Simulation summary

| Formula | Case | Theory | Remark | IR intensity per cell summed over both in-plane directions [km/mol] |
|---|---|---|---|---|
| (-111)-oriented monoclinic HfO2 with a bare surface | band of the rock of CH3 bonded to Si (the 3rd highest in wavenumber of 3 such; one mode per cell) at the reacting site after the step SiMe3(NMe2) → SiMe3* + NMe2*, 1.3 nm² supercell | PBEsol | not checked against measurements; the product may have lower forms; rough, from few k-points | 0.5 |